Calculated properties

At the rigid-ion Morse (force field) level, GeO<sub>12</sub>Si<sub>4</sub>Sn (C2, no. 5) shows a transverse wave speed c<sub>T</sub> in a polycrystalline solid of 2.700 km/s and a Debye temperature (elastic) of 365.4 K.
At the PET-MAD-S 1.6 (machine-learned potential) level, C<sub>3</sub>Hf<sub>3</sub>N<sub>2</sub>NbZr (Imm2, no. 44) shows a transverse wave speed c<sub>T</sub> in a polycrystalline solid of 3.853 km/s and a Debye temperature (elastic) of 553.3 K.
According to PBE, Ag<sub>3</sub>Pd (Pm-3m, no. 221) has a transverse wave speed c<sub>T</sub> in a polycrystalline solid of 1.800 km/s and a Debye temperature (elastic) of 233.5 K.
According to MACE-MPA-0 (machine-learned potential), ZrHf2TiN4 (Cm) has a transverse wave speed c<sub>T</sub> in a polycrystalline solid of 3.641 km/s and a Debye temperature (elastic) of 537.7 K.
At the MACE-MPA-0 (machine-learned potential) level, ordered Mg<sub>0.5</sub>Zn<sub>0.5</sub>SiO<sub>3</sub> (R3, no. 146) shows a transverse wave speed c<sub>T</sub> in a polycrystalline solid of 4.764 km/s and a Debye temperature (elastic) of 753.5 K.
According to EAM (force field), AgAu (P4/mmm, no. 123) has a transverse wave speed c<sub>T</sub> in a polycrystalline solid of 1.511 km/s and a Debye temperature (elastic) of 198.6 K.
According to PBEsol, Cl<sub>6</sub>KRbW (F-43m, no. 216) has a transverse wave speed c<sub>T</sub> in a polycrystalline solid of 1.472 km/s and a Debye temperature (elastic) of 165.2 K.
At the PET-OMat-S (machine-learned potential) level, Ag<sub>3</sub>Au<sub>2</sub>Pt (C2, no. 5) shows a transverse wave speed c<sub>T</sub> in a polycrystalline solid of 1.432 km/s and a Debye temperature (elastic) of 186.2 K.
According to PET-MAD-S 1.6 (machine-learned potential), ordered MgSi<sub>0.75</sub>Ge<sub>0.25</sub>N<sub>2</sub> (P1, no. 1) has a transverse wave speed c<sub>T</sub> in a polycrystalline solid of 5.494 km/s and a Debye temperature (elastic) of 818.3 K.
According to SevenNet-l3i5 (machine-learned potential), NiPd3Pt2Si3 (Amm2) has a transverse wave speed c<sub>T</sub> in a polycrystalline solid of 1.833 km/s and a Debye temperature (elastic) of 255.9 K.
At the PET-OMAD-S (machine-learned potential) level, ordered Cd<sub>0.75</sub>Zn<sub>0.25</sub>Te<sub>0.5</sub>Se<sub>0.5</sub> (Cmm2, no. 35) shows a transverse wave speed c<sub>T</sub> in a polycrystalline solid of 1.682 km/s and a Debye temperature (elastic) of 182.1 K.
According to MACE-MPA-0 (machine-learned potential), ordered Mg<sub>0.25</sub>Zn<sub>0.75</sub>S<sub>0.75</sub>Te<sub>0.25</sub> (Amm2, no. 38) has a transverse wave speed c<sub>T</sub> in a polycrystalline solid of 2.295 km/s and a Debye temperature (elastic) of 269.0 K.